Simulation summary

crystal  symmetry  system  method  remark  shortest Pd–S separation, defect charge +1 [Å]
2H-MoS2  P63/mmc  interstitial Pd  DD-RSH-CAM  this charge state isn't settled  2.21